Relaxed structures from a DFT study of the reaction O-GaEt2* + H2O → O-GaEt(OH)* + C2H6 (co-reactant's ligand exchange; following O-H* + GaEt3 → O-GaEt2* + C2H6; the grafted Ga is bonded to one O and one OH of the surface) on hydroxylated rutile SnO2(110), with 4.7 terminal OH and 4.7 bridging OH per nm²

They can include metastable forms and reference structures, such as a clean host or a free molecule. Learned potentials proposed many of the starting structures, and made any amorphous part.

A slab (C4GaH33O108Sn48), relaxed in r2SCAN+rVV10 with the first 90 atoms held:
194
Lattice="11.7086 0 0 4.0184 10.9974 0 0 0 32.5" pbc="T T F"
H 0.828 0.143 6.003
H 3.453 1.976 6.006
H 6.062 3.806 6
H 8.692 5.643 6.003
H 11.317 7.475 6.007
H 13.927 9.304 6.001
O 2.922 1.295 6.444
O 5.537 3.125 6.444
O 8.164 4.962 6.444
O 10.786 6.794 6.445
O 13.402 8.622 6.445
O 4.319 10.459 6.444
H 6.565 1.755 6.693
H 9.187 3.588 6.692
H 11.807 5.422 6.694
H 2.718 7.256 6.695
H 5.341 9.089 6.694
H 7.963 10.921 6.693
O 7.095 1.01 7.107
O 9.716 2.843 7.107
O 12.337 4.676 7.109
O 3.249 6.51 7.108
O 5.871 8.343 7.108
O 8.492 10.176 7.108
O 9.669 0.12 8.24
O 12.29 1.953 8.241
O 3.202 3.786 8.242
O 5.824 5.618 8.24
O 8.445 7.452 8.241
O 11.066 9.284 8.242
Sn 2.659 1.777 8.392
Sn 5.279 3.61 8.392
Sn 7.901 5.443 8.391
Sn 10.522 7.275 8.392
Sn 13.143 9.109 8.392
Sn 4.056 10.942 8.392
Sn 8.5 1.793 8.464
Sn 11.122 3.626 8.466
Sn 2.034 5.459 8.466
Sn 4.655 7.292 8.465
Sn 7.277 9.125 8.466
Sn 9.898 10.958 8.466
O 4.719 1.633 8.638
O 7.339 3.466 8.635
O 9.961 5.299 8.638
O 12.582 7.132 8.638
O 3.494 8.965 8.635
O 6.116 10.798 8.637
O 7.262 0.776 9.745
O 9.883 2.609 9.745
O 12.504 4.442 9.746
O 3.417 6.274 9.746
O 6.038 8.107 9.745
O 8.659 9.94 9.746
O 11.658 0.071 10.449
O 5.192 3.738 10.449
O 7.813 5.57 10.449
O 2.571 1.904 10.45
O 10.434 7.403 10.45
O 13.056 9.236 10.45
Sn 1.314 0.911 11.747
O 5.114 1.058 11.712
Sn 3.936 2.744 11.747
O 7.735 2.891 11.712
Sn 6.556 4.577 11.747
O 10.356 4.724 11.713
Sn 9.178 6.41 11.747
O 12.977 6.557 11.713
Sn 11.799 8.243 11.747
O 3.89 8.39 11.713
Sn 14.42 10.076 11.748
O 6.511 10.223 11.714
Sn 7.173 0.904 11.802
Sn 9.794 2.737 11.802
Sn 12.415 4.57 11.802
Sn 3.328 6.403 11.802
Sn 5.949 8.236 11.802
Sn 8.57 10.069 11.802
O 9.226 0.759 11.857
O 11.847 2.592 11.857
O 2.76 4.425 11.858
O 5.381 6.258 11.858
O 8.002 8.091 11.858
O 10.623 9.924 11.857
O 2.657 1.782 13.054
O 5.278 3.615 13.054
O 7.899 5.448 13.054
O 10.52 7.28 13.054
O 13.141 9.114 13.054
O 4.054 10.947 13.054
O 7.121 0.974 13.847
O 9.743 2.81 13.847
O 12.365 4.642 13.846
O 3.282 6.471 13.848
O 5.902 8.303 13.848
O 8.524 10.137 13.85
O 9.644 0.166 15.041
O 12.263 1.997 15.04
O 5.799 5.666 15.048
O 8.417 7.495 15.045
Sn 11.697 0.018 15.1
Sn 2.605 1.848 15.104
Sn 5.229 3.686 15.097
O 3.174 3.827 15.055
Sn 7.852 5.516 15.101
Sn 13.708 5.511 15.149
Sn 10.471 7.349 15.098
Sn 13.096 9.186 15.102
O 11.039 9.329 15.057
Sn 5.843 0.013 15.157
O 4.665 1.698 15.192
Sn 8.467 1.845 15.153
O 7.288 3.532 15.188
Sn 11.087 3.677 15.154
O 9.909 5.363 15.188
O 12.53 7.198 15.192
Sn 4.625 7.347 15.156
O 3.446 9.027 15.179
Sn 7.241 9.174 15.152
O 6.066 10.859 15.184
O 7.207 0.857 16.446
O 12.45 4.522 16.447
O 3.368 6.351 16.446
O 9.832 2.683 16.452
O 5.982 8.2 16.466
O 8.593 10.014 16.457
O 11.629 0.125 17.148
O 2.513 1.94 17.164
O 5.146 3.814 17.15
O 7.764 5.648 17.159
O 10.374 7.473 17.155
O 13.037 9.306 17.157
O 5.06 1.112 18.252
O 7.688 2.956 18.265
O 10.303 4.785 18.272
O 12.934 6.615 18.263
O 3.848 8.443 18.298
Sn 3.904 2.785 18.412
Sn 6.529 4.622 18.436
Sn 9.145 6.455 18.445
Sn 11.776 8.288 18.411
O 6.468 10.268 18.391
Sn 1.26 0.95 18.471
Sn 7.122 0.978 18.503
Sn 9.748 2.803 18.513
Sn 12.365 4.643 18.505
Sn 3.284 6.458 18.493
Sn 5.89 8.311 18.533
Sn 8.541 10.127 18.509
Sn 14.407 10.139 18.459
O 9.187 0.802 18.648
O 2.734 4.455 18.634
O 10.616 9.96 18.617
O 11.824 2.648 18.651
O 5.367 6.3 18.661
O 7.963 8.124 18.702
O 2.698 1.766 19.791
O 5.305 3.57 19.783
O 7.931 5.402 19.803
O 10.558 7.249 19.787
O 13.165 9.057 19.78
O 4.052 10.95 19.779
H 3.215 1.046 20.23
H 5.836 2.823 20.196
H 8.459 4.655 20.214
H 11.089 6.507 20.204
H 13.684 8.326 20.207
O 6.848 1.442 20.451
O 9.493 3.279 20.464
O 12.119 5.125 20.457
O 3.063 6.874 20.457
O 8.437 10.611 20.465
O 5.533 8.547 20.588
H 4.97 7.79 20.831
H 6.277 0.767 20.851
H 8.982 2.59 20.912
H 11.585 4.449 20.898
H 2.539 6.182 20.885
H 8.091 9.886 20.998
Ga 4.612 10.134 21.456
H 13.251 10.866 21.543
H 0.998 2.191 21.815
H 2.841 0.396 22.001
H 14.327 8.598 22.129
C 1.855 0.282 22.447
C 14.732 9.549 22.474
C 13.641 10.625 22.533
C 1.238 1.656 22.737
H 9.995 0.556 22.971
H 12.792 10.301 23.141
H 12.023 1.568 23.313
H 1.918 2.292 23.31
H 6.041 10.745 23.389
H 15.111 9.356 23.485

A slab (C2GaH29O109Sn48), relaxed in r2SCAN+rVV10 with the first 90 atoms held:
189
Lattice="11.7086 0 0 4.0184 10.9974 0 0 0 32.5" pbc="T T F"
H 0.828 0.143 6.004
H 3.453 1.976 6.006
H 6.062 3.806 6
H 8.692 5.643 6.003
H 11.317 7.475 6.007
H 13.927 9.304 6.001
O 2.922 1.295 6.444
O 5.537 3.125 6.444
O 8.164 4.962 6.444
O 10.786 6.794 6.445
O 13.402 8.622 6.445
O 4.319 10.459 6.444
H 6.565 1.755 6.693
H 9.187 3.588 6.692
H 11.807 5.422 6.694
H 2.718 7.256 6.695
H 5.341 9.089 6.694
H 7.963 10.921 6.693
O 7.095 1.01 7.107
O 9.716 2.843 7.107
O 12.337 4.676 7.109
O 3.249 6.51 7.108
O 5.871 8.343 7.108
O 8.492 10.176 7.108
O 9.669 0.12 8.24
O 12.29 1.953 8.241
O 3.202 3.786 8.242
O 5.824 5.619 8.24
O 8.445 7.452 8.241
O 11.066 9.284 8.242
Sn 2.659 1.777 8.392
Sn 5.279 3.61 8.392
Sn 7.901 5.443 8.391
Sn 10.522 7.275 8.392
Sn 13.143 9.109 8.392
Sn 4.056 10.942 8.392
Sn 8.5 1.793 8.464
Sn 11.122 3.626 8.466
Sn 2.034 5.459 8.466
Sn 4.655 7.292 8.465
Sn 7.277 9.125 8.466
Sn 9.898 10.958 8.466
O 4.719 1.633 8.638
O 7.339 3.466 8.635
O 9.961 5.299 8.638
O 12.582 7.132 8.639
O 3.494 8.965 8.635
O 6.116 10.798 8.637
O 7.262 0.776 9.745
O 9.883 2.609 9.745
O 12.504 4.442 9.746
O 3.417 6.274 9.745
O 6.038 8.107 9.745
O 8.659 9.94 9.746
O 11.658 0.071 10.449
O 2.571 1.904 10.45
O 5.192 3.738 10.449
O 7.813 5.571 10.449
O 10.434 7.403 10.45
O 13.055 9.236 10.45
Sn 1.314 0.911 11.747
O 5.114 1.058 11.712
Sn 3.936 2.744 11.747
O 7.735 2.891 11.712
Sn 6.556 4.577 11.747
O 10.356 4.724 11.713
Sn 9.178 6.41 11.747
O 12.977 6.557 11.713
Sn 11.799 8.243 11.747
O 3.89 8.39 11.713
Sn 14.42 10.076 11.748
O 6.511 10.223 11.714
Sn 7.173 0.905 11.802
Sn 9.794 2.737 11.802
Sn 12.415 4.57 11.802
Sn 3.328 6.403 11.802
Sn 5.949 8.236 11.802
Sn 8.57 10.069 11.803
O 9.226 0.759 11.857
O 11.847 2.592 11.857
O 2.76 4.425 11.858
O 5.381 6.258 11.858
O 8.002 8.091 11.858
O 10.623 9.924 11.857
O 2.657 1.782 13.054
O 5.278 3.615 13.054
O 7.899 5.448 13.054
O 10.52 7.281 13.055
O 13.141 9.114 13.055
O 4.054 10.947 13.054
O 7.124 0.965 13.848
O 9.745 2.807 13.846
O 12.364 4.64 13.847
O 3.281 6.47 13.845
O 5.908 8.299 13.847
O 8.531 10.132 13.851
Sn 11.699 0.018 15.096
O 9.643 0.165 15.053
Sn 2.611 1.848 15.105
O 12.266 1.998 15.051
Sn 5.226 3.68 15.109
O 3.175 3.829 15.051
Sn 7.85 5.513 15.098
Sn 13.709 5.51 15.15
O 5.794 5.662 15.061
Sn 4.623 7.346 15.146
Sn 10.474 7.347 15.099
O 8.419 7.494 15.055
Sn 13.099 9.183 15.102
O 11.042 9.327 15.066
Sn 5.844 0.009 15.164
O 4.668 1.693 15.184
Sn 8.462 1.844 15.15
O 7.283 3.529 15.184
Sn 11.088 3.676 15.157
O 9.909 5.362 15.184
O 12.533 7.198 15.189
O 3.448 9.028 15.17
Sn 7.248 9.177 15.15
O 6.069 10.859 15.182
O 9.818 2.69 16.445
O 3.364 6.362 16.445
O 7.193 0.87 16.454
O 12.451 4.53 16.451
O 5.978 8.208 16.452
O 8.587 10.026 16.47
O 11.645 0.111 17.142
O 2.544 1.937 17.158
O 5.134 3.773 17.174
O 7.762 5.624 17.151
O 10.394 7.459 17.153
O 13.058 9.289 17.158
O 7.681 2.945 18.274
O 10.305 4.787 18.268
O 12.941 6.616 18.292
O 3.863 8.449 18.301
Sn 1.268 0.97 18.445
O 5.044 1.089 18.356
Sn 6.52 4.609 18.432
Sn 9.148 6.44 18.425
Sn 11.789 8.285 18.413
Sn 7.125 0.969 18.514
Sn 3.885 2.77 18.482
Sn 9.74 2.806 18.503
Sn 12.371 4.633 18.512
Sn 3.288 6.467 18.494
Sn 5.91 8.295 18.502
Sn 8.55 10.106 18.538
Sn 14.415 10.14 18.453
O 6.49 10.266 18.453
O 9.195 0.798 18.635
O 11.795 2.65 18.595
O 2.743 4.478 18.643
O 5.366 6.292 18.643
O 7.966 8.094 18.644
O 10.641 9.953 18.576
O 2.56 1.867 19.773
O 5.311 3.572 19.814
O 7.928 5.397 19.792
O 10.546 7.262 19.791
O 13.179 9.074 19.801
O 4.07 10.952 19.764
H 5.842 2.832 20.227
H 8.456 4.651 20.206
H 11.072 6.517 20.208
H 13.703 8.339 20.219
O 6.892 1.418 20.472
O 9.493 3.275 20.459
O 12.097 5.117 20.458
O 3.107 6.939 20.467
H 2.573 1.214 20.633
O 5.559 8.484 20.565
O 8.651 10.211 20.558
H 4.911 7.784 20.783
H 6.33 0.737 20.875
H 8.967 2.591 20.898
H 11.554 4.439 20.886
H 2.629 6.243 20.938
H 8.978 9.365 20.889
Ga 4.858 10.148 21.309
H 7.197 10.676 21.335
O 2.352 0.18 21.533
H 9.601 0.027 21.733
H 14.755 8.921 22.559
C 10.152 0.015 22.675
C 15.223 9.899 22.698
H 10.605 1.002 22.802
H 13.442 10.882 23.479
H 4.028 9.866 23.662

A slab (C2GaH29O109Sn48), relaxed in r2SCAN+rVV10 with the first 90 atoms held:
189
Lattice="11.7086 0 0 4.0184 10.9974 0 0 0 32.5" pbc="T T F"
H 0.828 0.143 6.004
H 3.453 1.976 6.006
H 6.062 3.806 6
H 8.692 5.643 6.003
H 11.317 7.475 6.007
H 13.927 9.304 6.001
O 2.922 1.295 6.444
O 5.537 3.125 6.444
O 8.164 4.962 6.444
O 10.786 6.794 6.445
O 13.402 8.622 6.445
O 4.319 10.459 6.444
H 6.565 1.755 6.693
H 9.187 3.588 6.692
H 11.807 5.422 6.694
H 2.718 7.256 6.695
H 5.341 9.089 6.694
H 7.963 10.921 6.693
O 7.095 1.01 7.107
O 9.716 2.843 7.107
O 12.337 4.676 7.109
O 3.249 6.51 7.108
O 5.871 8.343 7.108
O 8.492 10.176 7.108
O 9.669 0.12 8.24
O 12.29 1.953 8.241
O 3.202 3.786 8.242
O 5.824 5.619 8.24
O 8.445 7.452 8.241
O 11.066 9.284 8.242
Sn 2.659 1.777 8.392
Sn 5.279 3.61 8.392
Sn 7.901 5.443 8.391
Sn 10.522 7.275 8.392
Sn 13.143 9.109 8.392
Sn 4.056 10.942 8.392
Sn 8.5 1.793 8.464
Sn 11.122 3.626 8.466
Sn 2.034 5.459 8.466
Sn 4.655 7.292 8.465
Sn 7.277 9.125 8.466
Sn 9.898 10.958 8.466
O 4.719 1.633 8.638
O 7.339 3.466 8.635
O 9.961 5.299 8.638
O 12.582 7.132 8.639
O 3.494 8.965 8.635
O 6.116 10.798 8.637
O 7.262 0.776 9.745
O 9.883 2.609 9.745
O 12.504 4.442 9.746
O 3.417 6.274 9.745
O 6.038 8.107 9.745
O 8.659 9.94 9.746
O 11.658 0.071 10.449
O 2.571 1.904 10.45
O 5.192 3.738 10.449
O 7.813 5.571 10.449
O 10.434 7.403 10.45
O 13.055 9.236 10.45
Sn 1.314 0.911 11.747
O 5.114 1.058 11.712
Sn 3.936 2.744 11.747
O 7.735 2.891 11.712
Sn 6.556 4.577 11.747
O 10.356 4.724 11.713
Sn 9.178 6.41 11.747
O 12.977 6.557 11.713
Sn 11.799 8.243 11.747
O 3.89 8.39 11.713
Sn 14.42 10.076 11.748
O 6.511 10.223 11.714
Sn 7.173 0.905 11.802
Sn 9.794 2.737 11.802
Sn 12.415 4.57 11.802
Sn 3.328 6.403 11.802
Sn 5.949 8.236 11.802
Sn 8.57 10.069 11.803
O 9.226 0.759 11.857
O 11.847 2.592 11.857
O 2.76 4.425 11.858
O 5.381 6.258 11.858
O 8.002 8.091 11.858
O 10.623 9.924 11.857
O 2.657 1.782 13.054
O 5.278 3.615 13.054
O 7.899 5.448 13.054
O 10.52 7.281 13.055
O 13.141 9.114 13.055
O 4.054 10.947 13.054
O 7.129 0.963 13.849
O 9.743 2.809 13.846
O 12.362 4.643 13.847
O 3.277 6.474 13.844
O 5.908 8.296 13.844
O 8.533 10.131 13.849
O 12.264 1.999 15.042
O 3.175 3.832 15.04
Sn 11.703 0.021 15.101
O 9.646 0.165 15.06
Sn 2.612 1.848 15.1
Sn 5.222 3.677 15.115
Sn 7.848 5.511 15.098
O 5.792 5.659 15.064
Sn 4.621 7.345 15.141
Sn 10.474 7.346 15.099
O 8.419 7.493 15.055
Sn 7.249 9.177 15.143
Sn 13.099 9.184 15.101
O 11.043 9.327 15.066
Sn 5.846 0.01 15.161
O 4.672 1.691 15.172
Sn 8.463 1.844 15.152
O 7.281 3.528 15.189
Sn 11.088 3.676 15.158
O 9.908 5.362 15.187
Sn 13.708 5.509 15.15
O 12.533 7.198 15.19
O 3.449 9.03 15.177
O 6.07 10.855 15.171
O 9.818 2.692 16.446
O 3.361 6.368 16.444
O 5.98 8.205 16.443
O 7.196 0.863 16.456
O 12.449 4.533 16.454
O 8.587 10.026 16.466
O 2.549 1.935 17.134
O 11.665 0.122 17.155
O 5.119 3.759 17.184
O 7.757 5.623 17.151
O 10.393 7.463 17.155
O 13.053 9.293 17.161
O 7.68 2.942 18.272
O 10.305 4.79 18.271
O 12.938 6.624 18.301
O 3.867 8.453 18.305
O 5.055 1.083 18.363
Sn 6.511 4.601 18.426
Sn 9.147 6.437 18.423
Sn 11.786 8.289 18.418
Sn 14.421 10.148 18.442
Sn 1.295 0.992 18.464
Sn 7.127 0.967 18.515
Sn 3.861 2.757 18.513
Sn 9.74 2.809 18.504
Sn 12.373 4.634 18.518
Sn 3.286 6.471 18.492
Sn 5.915 8.285 18.484
Sn 8.544 10.111 18.529
O 6.487 10.251 18.46
O 9.2 0.798 18.636
O 11.79 2.654 18.606
O 2.739 4.493 18.646
O 5.364 6.292 18.64
O 7.969 8.093 18.644
O 10.632 9.951 18.606
O 2.587 1.832 19.769
O 5.312 3.579 19.821
O 7.921 5.397 19.788
O 10.541 7.264 19.795
O 13.187 9.084 19.801
O 4.078 10.946 19.777
H 5.842 2.846 20.238
H 8.447 4.652 20.203
H 11.068 6.517 20.209
H 13.708 8.346 20.215
O 6.923 1.42 20.478
O 9.479 3.268 20.462
O 12.09 5.123 20.464
O 3.121 6.949 20.471
O 5.56 8.456 20.567
O 8.597 10.168 20.575
H 4.917 7.744 20.771
H 6.381 0.738 20.901
H 2.496 0.909 20.923
H 8.929 2.589 20.88
H 11.546 4.443 20.887
H 2.644 6.253 20.943
H 8.937 9.321 20.888
Ga 4.815 10.084 21.275
H 7.279 10.574 21.252
O 2.409 0.072 21.534
H 13.59 10.922 21.821
C 10.184 0.006 22.721
H 10.612 1.011 22.732
H 14.84 8.923 22.733
C 15.286 9.921 22.765
H 13.535 10.923 23.582
H 4.154 9.978 23.691

A slab (C2GaH29O109Sn48), relaxed in r2SCAN+rVV10 with the first 90 atoms held:
189
Lattice="11.7086 0 0 4.0184 10.9974 0 0 0 32.5" pbc="T T F"
H 0.828 0.143 6.004
H 3.453 1.976 6.006
H 6.062 3.806 6
H 8.692 5.643 6.003
H 11.317 7.475 6.007
H 13.927 9.304 6.001
O 2.922 1.295 6.444
O 5.537 3.125 6.444
O 8.164 4.962 6.444
O 10.786 6.794 6.445
O 13.402 8.622 6.445
O 4.319 10.459 6.444
H 6.565 1.755 6.693
H 9.187 3.588 6.692
H 11.807 5.422 6.694
H 2.718 7.256 6.695
H 5.341 9.089 6.694
H 7.963 10.921 6.693
O 7.095 1.01 7.107
O 9.716 2.843 7.107
O 12.337 4.676 7.109
O 3.249 6.51 7.108
O 5.871 8.343 7.108
O 8.492 10.176 7.108
O 9.669 0.12 8.24
O 12.29 1.953 8.241
O 3.202 3.786 8.242
O 5.824 5.619 8.24
O 8.445 7.452 8.241
O 11.066 9.284 8.242
Sn 2.659 1.777 8.392
Sn 5.279 3.61 8.392
Sn 7.901 5.443 8.391
Sn 10.522 7.275 8.392
Sn 13.143 9.109 8.392
Sn 4.056 10.942 8.392
Sn 8.5 1.793 8.464
Sn 11.122 3.626 8.466
Sn 2.034 5.459 8.466
Sn 4.655 7.292 8.465
Sn 7.277 9.125 8.466
Sn 9.898 10.958 8.466
O 4.719 1.633 8.638
O 7.339 3.466 8.635
O 9.961 5.299 8.638
O 12.582 7.132 8.639
O 3.494 8.965 8.635
O 6.116 10.798 8.637
O 7.262 0.776 9.745
O 9.883 2.609 9.745
O 12.504 4.442 9.746
O 3.417 6.274 9.745
O 6.038 8.107 9.745
O 8.659 9.94 9.746
O 11.658 0.071 10.449
O 2.571 1.904 10.45
O 5.192 3.738 10.449
O 7.813 5.571 10.449
O 10.434 7.403 10.45
O 13.055 9.236 10.45
Sn 1.314 0.911 11.747
O 5.114 1.058 11.712
Sn 3.936 2.744 11.747
O 7.735 2.891 11.712
Sn 6.556 4.577 11.747
O 10.356 4.724 11.713
Sn 9.178 6.41 11.747
O 12.977 6.557 11.713
Sn 11.799 8.243 11.747
O 3.89 8.39 11.713
Sn 14.42 10.076 11.748
O 6.511 10.223 11.714
Sn 7.173 0.905 11.802
Sn 9.794 2.737 11.802
Sn 12.415 4.57 11.802
Sn 3.328 6.403 11.802
Sn 5.949 8.236 11.802
Sn 8.57 10.069 11.803
O 9.226 0.759 11.857
O 11.847 2.592 11.857
O 2.76 4.425 11.858
O 5.381 6.258 11.858
O 8.002 8.091 11.858
O 10.623 9.924 11.857
O 2.657 1.782 13.054
O 5.278 3.615 13.054
O 7.899 5.448 13.054
O 10.52 7.281 13.055
O 13.141 9.114 13.055
O 4.054 10.947 13.054
O 7.124 0.966 13.848
O 9.745 2.807 13.846
O 12.365 4.64 13.847
O 3.28 6.469 13.845
O 5.908 8.3 13.846
O 8.531 10.133 13.851
Sn 11.699 0.018 15.097
O 9.643 0.165 15.053
Sn 2.611 1.847 15.105
Sn 8.463 1.844 15.15
O 12.266 1.997 15.051
Sn 5.226 3.679 15.108
O 3.175 3.828 15.051
Sn 7.85 5.513 15.097
O 5.794 5.661 15.06
Sn 4.623 7.345 15.145
Sn 10.474 7.347 15.098
O 8.419 7.494 15.054
Sn 7.248 9.177 15.148
Sn 13.1 9.183 15.102
O 11.043 9.327 15.066
Sn 5.844 0.009 15.164
O 4.668 1.693 15.183
O 7.283 3.529 15.183
Sn 11.088 3.676 15.157
O 9.909 5.362 15.184
Sn 13.709 5.51 15.15
O 12.533 7.197 15.188
O 3.449 9.028 15.17
O 6.069 10.858 15.181
O 9.819 2.69 16.444
O 3.364 6.363 16.445
O 5.978 8.208 16.45
O 7.192 0.87 16.454
O 12.451 4.529 16.451
O 8.587 10.026 16.469
O 11.645 0.11 17.146
O 2.543 1.936 17.159
O 5.134 3.772 17.172
O 7.763 5.623 17.15
O 10.396 7.459 17.153
O 13.059 9.288 17.16
O 7.68 2.945 18.271
O 10.306 4.787 18.269
O 12.941 6.616 18.292
O 3.864 8.449 18.302
Sn 1.268 0.969 18.449
O 5.044 1.089 18.354
Sn 6.52 4.609 18.43
Sn 9.149 6.439 18.424
Sn 11.789 8.285 18.414
Sn 7.126 0.968 18.513
Sn 3.885 2.77 18.481
Sn 9.739 2.806 18.502
Sn 12.371 4.632 18.513
Sn 3.289 6.468 18.495
Sn 5.912 8.293 18.496
Sn 8.551 10.106 18.537
Sn 14.414 10.139 18.458
O 6.49 10.266 18.452
O 9.196 0.799 18.635
O 11.794 2.649 18.6
O 2.743 4.477 18.642
O 5.366 6.29 18.641
O 7.968 8.094 18.64
O 10.641 9.953 18.576
O 2.561 1.866 19.774
O 5.311 3.572 19.812
O 7.928 5.398 19.79
O 10.545 7.262 19.791
O 13.178 9.076 19.804
O 4.07 10.947 19.774
H 5.842 2.83 20.224
H 8.456 4.651 20.203
H 11.072 6.518 20.209
H 13.701 8.342 20.225
O 6.888 1.422 20.47
O 9.482 3.274 20.457
O 12.1 5.118 20.459
O 3.107 6.937 20.468
H 2.575 1.217 20.634
O 5.578 8.479 20.557
O 8.651 10.212 20.557
H 4.938 7.775 20.783
H 6.326 0.742 20.871
H 8.937 2.596 20.884
H 11.563 4.438 20.891
H 2.62 6.244 20.935
H 8.98 9.367 20.888
Ga 4.868 10.138 21.309
H 7.202 10.679 21.337
O 2.355 0.18 21.538
H 14.382 10.289 22.495
H 3.396 8.719 22.77
C 3.611 9.791 22.757
H 0.311 0.337 24.121
C 4.12 10.264 24.12
H 5.045 9.758 24.403
H 15.094 10.07 24.906

A slab (C2GaH29O109Sn48), relaxed in r2SCAN+rVV10 with the first 90 atoms held:
189
Lattice="11.7086 0 0 4.0184 10.9974 0 0 0 32.5" pbc="T T F"
H 0.828 0.143 6.003
H 3.453 1.976 6.006
H 6.062 3.806 6
H 8.692 5.643 6.003
H 11.317 7.475 6.007
H 13.927 9.304 6.001
O 2.922 1.295 6.444
O 5.537 3.125 6.444
O 8.164 4.962 6.444
O 10.786 6.794 6.445
O 13.402 8.622 6.445
O 4.319 10.459 6.444
H 6.565 1.755 6.693
H 9.187 3.588 6.692
H 11.807 5.422 6.694
H 2.718 7.256 6.695
H 5.341 9.089 6.694
H 7.963 10.921 6.693
O 7.095 1.01 7.107
O 9.716 2.843 7.107
O 12.337 4.676 7.109
O 3.249 6.51 7.108
O 5.871 8.343 7.108
O 8.492 10.176 7.108
O 9.669 0.12 8.24
O 12.29 1.953 8.241
O 3.202 3.786 8.242
O 5.824 5.618 8.24
O 8.445 7.452 8.241
O 11.066 9.284 8.242
Sn 2.659 1.777 8.392
Sn 5.279 3.61 8.392
Sn 7.901 5.443 8.391
Sn 10.522 7.275 8.392
Sn 13.143 9.109 8.392
Sn 4.056 10.942 8.392
Sn 8.5 1.793 8.464
Sn 11.122 3.626 8.466
Sn 2.034 5.459 8.466
Sn 4.655 7.292 8.465
Sn 7.277 9.125 8.466
Sn 9.898 10.958 8.466
O 4.719 1.633 8.638
O 7.339 3.466 8.635
O 9.961 5.299 8.638
O 12.582 7.132 8.638
O 3.494 8.965 8.635
O 6.116 10.798 8.637
O 7.262 0.776 9.745
O 9.883 2.609 9.745
O 12.504 4.442 9.746
O 3.417 6.274 9.746
O 6.038 8.107 9.745
O 8.659 9.94 9.746
O 11.658 0.071 10.449
O 5.192 3.738 10.449
O 7.813 5.57 10.449
O 2.571 1.904 10.45
O 10.434 7.403 10.45
O 13.056 9.236 10.45
Sn 1.314 0.911 11.747
O 5.114 1.058 11.712
Sn 3.936 2.744 11.747
O 7.735 2.891 11.712
Sn 6.556 4.577 11.747
O 10.356 4.724 11.713
Sn 9.178 6.41 11.747
O 12.977 6.557 11.713
Sn 11.799 8.243 11.747
O 3.89 8.39 11.713
Sn 14.42 10.076 11.748
O 6.511 10.223 11.714
Sn 7.173 0.904 11.802
Sn 9.794 2.737 11.802
Sn 12.415 4.57 11.802
Sn 3.328 6.403 11.802
Sn 5.949 8.236 11.802
Sn 8.57 10.069 11.802
O 9.226 0.759 11.857
O 11.847 2.592 11.857
O 2.76 4.425 11.858
O 5.381 6.258 11.858
O 8.002 8.091 11.858
O 10.623 9.924 11.857
O 2.657 1.782 13.054
O 5.278 3.615 13.054
O 7.899 5.448 13.054
O 10.52 7.28 13.054
O 13.141 9.114 13.054
O 4.054 10.947 13.054
O 7.125 0.965 13.848
O 9.745 2.807 13.846
O 12.365 4.64 13.846
O 3.28 6.47 13.845
O 5.908 8.299 13.846
O 8.531 10.132 13.85
O 12.266 1.998 15.049
O 3.175 3.829 15.048
Sn 11.699 0.018 15.096
O 9.643 0.164 15.051
Sn 2.611 1.848 15.104
Sn 5.226 3.679 15.11
Sn 7.85 5.512 15.098
Sn 13.709 5.51 15.15
O 5.794 5.661 15.061
Sn 4.623 7.346 15.147
Sn 10.474 7.346 15.098
O 8.419 7.493 15.054
Sn 7.248 9.177 15.149
Sn 13.1 9.183 15.102
O 11.043 9.327 15.065
Sn 5.845 0.009 15.164
O 4.669 1.693 15.18
Sn 8.463 1.844 15.15
O 7.283 3.529 15.183
Sn 11.088 3.676 15.157
O 9.909 5.362 15.184
O 12.533 7.197 15.188
O 3.449 9.028 15.169
O 6.069 10.858 15.179
O 9.818 2.69 16.444
O 3.364 6.362 16.445
O 7.193 0.869 16.454
O 12.451 4.531 16.451
O 5.979 8.208 16.451
O 8.588 10.025 16.469
O 11.647 0.112 17.142
O 2.546 1.937 17.155
O 5.132 3.771 17.175
O 7.761 5.623 17.151
O 10.394 7.459 17.153
O 13.058 9.289 17.158
O 7.681 2.945 18.273
O 10.305 4.787 18.268
O 12.942 6.617 18.293
O 3.864 8.449 18.301
Sn 1.271 0.972 18.444
O 5.046 1.088 18.357
Sn 6.519 4.608 18.432
Sn 9.148 6.439 18.425
Sn 11.789 8.285 18.413
Sn 7.126 0.968 18.514
Sn 3.883 2.767 18.487
Sn 9.74 2.806 18.503
Sn 12.371 4.633 18.513
Sn 3.289 6.467 18.495
Sn 5.91 8.295 18.501
Sn 8.551 10.106 18.537
Sn 14.415 10.141 18.452
O 6.491 10.265 18.452
O 9.196 0.798 18.635
O 11.795 2.65 18.595
O 2.743 4.478 18.643
O 5.366 6.292 18.643
O 7.967 8.093 18.644
O 10.64 9.952 18.576
O 2.562 1.86 19.773
O 5.312 3.572 19.815
O 7.927 5.396 19.792
O 10.545 7.262 19.791
O 13.179 9.076 19.801
O 4.071 10.953 19.763
H 5.843 2.833 20.23
H 8.455 4.651 20.207
H 11.072 6.517 20.208
H 13.702 8.341 20.22
O 6.898 1.416 20.473
O 9.492 3.272 20.46
O 12.096 5.117 20.459
O 3.111 6.941 20.468
H 2.563 1.184 20.645
O 5.561 8.487 20.565
O 8.649 10.207 20.559
H 4.912 7.787 20.784
H 6.339 0.735 20.878
H 8.962 2.588 20.895
H 11.554 4.439 20.886
H 2.633 6.244 20.941
H 8.974 9.36 20.889
Ga 4.86 10.151 21.304
H 7.209 10.677 21.319
O 2.362 0.184 21.517
H 13.608 10.988 21.741
H 14.787 8.92 22.593
C 10.152 0.007 22.676
C 15.241 9.908 22.709
H 10.59 1.003 22.776
H 13.454 10.879 23.492
H 4.055 9.902 23.669
